Computed values

According to PBE, N substituting for O (site 5 of 5) in orthorhombic SnTiBa2O6 (Pmm2) (sublattice concentration 1/24) (remark: doubtful) has a maximum local spin moment of 0.536 Bohr magnetons.

According to PBE, hexagonal AgEuAs (P63/mmc) has a maximum local spin moment of 6.595 Bohr magnetons.

At the optB88-vdW level, a 2D form of BiI3-type VBr3 (1L) shows a maximum local spin moment of 1.975 Bohr magnetons.

At the LDA level, a sheet of CrMn2O6 shows a maximum local spin moment of 2.650 Bohr magnetons.

At the LAK level, a neutral Mg-on-Si antisite defect in chalcopyrite MgSiAs2 (I-42d) (supercell of 32 atoms) shows a maximum local spin moment of 0.150 Bohr magnetons.

According to PBEsol, a neutral In vacancy in Sc2InAl2N5 (R3m) (40-atom cell) has a maximum local spin moment of 0.159 Bohr magnetons.

At the HSE06+D3(BJ) level, A-Gd2O3 shows a maximum local spin moment of 6.844 Bohr magnetons.

According to PBE, Rb substituting for Ba in cubic OsNaBa2O6 (Fm-3m) (sublattice concentration 1/8) has a maximum local spin moment of 0.000 Bohr magnetons.